First-principles data

PBEsol gives FeMg3S8 (R-3) (-1.5% biaxial strain parallel to (11-20)) a strain energy per atom of 4.178 meV atom⁻¹ and a direction-averaged in-plane stress σ_ip (positive for tension) of -2.604 GPa.
r2SCAN gives CuBe4P3 (P-6m2) (at a pressure of 1 GPa) a unit cell dimension a of 3.901 Å, a c lattice constant of 7.703 Å, a density ρ of 3.149 g/cm3 and a mean NN distance of 2.272 Å.
PBEsol gives MgGeN2 (P3m1) (at 8 GPa) (remark: doubtful) a shortest N nearest-neighbour distance of 1.744 Å.
PBE+U predicts that Mn4BiB3O10 (Cm) has a magnetization M of 0.00 Bohr magnetons per atom.